DFT results

a dangling bond on a Ge atom bound to three Si atoms in the vicinity of the unstrained Si0.75Ge0.25(001)–SiO2 interface (0.5 Å into the Si0.75Ge0.25 from interface 2, total charge +1, reaction: Ge-H + H in a bond of the channel → bare Ge + H2) was studied in HSE06 hybrid DFT (remark: one path at one site in one model; may include a change elsewhere in the stack; the reactants have a lower arrangement; this method missed its lab check), where its forward barrier equals 1.44 eV and its reaction energy (final less initial state) equals 0.77 eV.

Within r2SCAN+rVV10, a Si dangling bond (backed by three Si) near the interface of HfSiO4 on Si(001) (0.6 Å into the Si from interface 1, the upper (001) face of Si against HfSiO4, total charge 0, reaction: Si-H + H′2 → Si-H′ + HH′) (remark: one path at one site in one model; the same calculation in HSE06 missed its lab check) is found to have a forward barrier of 1.55 eV, a reverse barrier of 1.55 eV and a reaction energy (final less initial state) of 0.00 eV.

Within RPBE, the •Ge≡Ge3 defect near the GeO2/Ge(001) interface (1.5 Å into the Ge from interface 2, total charge 0, reaction: Ge-H → H in one of that atom's back bonds) (remark: one path at one site in one model; not checked against measurements) is found to have a forward barrier of 1.17 eV, a reverse barrier of 0.28 eV and a reaction energy (final less initial state) of 0.90 eV.

a Si dangling bond back-bonded to three O atoms near the SiO2/Si(001) interface (3.1 Å into the amorphous SiO2 from interface 1, total charge 0, reaction: Si• + HCl → Si-Cl + H) was studied in r2SCAN+rVV10 (remark: one path at one site in one model; not checked against measurements), where its forward barrier equals 0.46 eV, its reverse barrier equals 0.75 eV and its reaction energy (final less initial state) equals -0.29 eV.

Within r2SCAN meta-GGA, an O vacancy in the near-interface region of SiO2 on polar-face 4H-SiC (2.6 Å into the amorphous SiO2 from interface 2, the C face, (000-1), of 4H-SiC against SiO2, total charge 0, reaction: Si-Si + H2 → Si-H + H-Si) (remark: one path at one site in one model; not checked against measurements) is found to have a forward barrier of 2.02 eV, a reverse barrier of 3.32 eV and a reaction energy (final less initial state) of -1.31 eV.

a Ga dangling bond with two As and one O back-bond near the Al2O3/cation-terminated In0.5Ga0.5As(001) interface (0.5 Å into the In0.5Ga0.5As from interface 1, the upper cation-terminated (001) face of In0.5Ga0.5As against Al2O3, total charge 0, reaction: Ga-H → H in one of that atom's back bonds) was studied in HISS (remark: one path at one site in one model; the bonds that change differ from those named; not checked against measurements), where its forward barrier equals 1.52 eV, its reverse barrier equals 0.14 eV and its reaction energy (final less initial state) equals 1.38 eV.

Within RPBE, a regular Si-O bond near the interface of SiO2 on the polar faces of Al0.25Ga0.75N (1.4 Å into the amorphous SiO2 from interface 2, the N face, (000-1), of Al0.25Ga0.75N against SiO2, total charge 0, reaction: Si-O + H2 → Si-H + H-O) (remark: one path at one site in one model; the bonds that change differ from those named; the reactants have a lower arrangement; not checked against measurements) is found to have a forward barrier of 3.08 eV.

Within HISS, an O vacancy near the interface of amorphous ZrO2 on amorphous Al2O3 (0.6 Å into the amorphous ZrO2 from interface 1, total charge 0, reaction: the O vacancy + H2 → 2 H on its cations) (remark: one path at one site in one model; the H2 is bound to the site; an end point may not be fully relaxed; the start is hardly a minimum; the climb out of an intermediate well exceeds this barrier; more than one step, with one saddle converged; not checked against measurements) is found to have a forward barrier of 0.02 eV.

an O vacancy near the interface of monoclinic HfO2(001) on amorphous SiO2 (0.6 Å into the amorphous SiO2 from interface 2, total charge +1, reaction: H in the O vacancy → the vacancy + H on a nearby anion) was studied in r2SCAN meta-GGA (remark: one path at one site in one model; not checked against measurements), where its forward barrier equals 2.65 eV.

the •Ge≡Ge3 defect near the Al2O3/Ge(001) interface (0.7 Å into the Ge from interface 1, the upper (001) face of Ge against Al2O3, total charge 0, reaction: Ge-H + H′2 → Ge-H′ + HH′) was studied in HSE06 hybrid DFT (remark: one path at one site in one model; an end point may not be fully relaxed; more than one step, with one saddle converged; the path dips below its start; HSE06 and r2SCAN have different tops; not checked against measurements), where its forward barrier equals 0.24 eV.

a regular Hf-O bond near the interface of orthorhombic Hf0.5Zr0.5O2(100) on amorphous SiO2 (0.2 Å into the orthorhombic Hf0.5Zr0.5O2 from interface 1, total charge 0, reaction: among the atoms of Hf-O + HF, a step that breaks Zr-O, Hf-O, Hf-O, Hf-O, Si-O and F-H and forms Zr-O, Hf-O, Hf-O, Si-F and O-H) was studied in r2SCAN meta-GGA (remark: one path at one site in one model; a more direct path may be much lower; an end point may not be fully relaxed; not checked against measurements), where its forward barrier equals 1.47 eV.